Computed values

La solute in RhAl in Pm-3m (rich limits set by the pure elements or spontaneous vacancies, ignoring other compounds) was studied in PBEsol on r2SCAN geometries (remark: the same calculation in r2SCAN missed its lab check; this route is in doubt), where its Rh-rich equilibrium activation enthalpy of diffusion via V_Al, with its most stable site as the zero of energy equals 1.70 eV and its Q (V_Al mechanism, equilibrium, Al-rich, from the most stable site) equals 3.63 eV.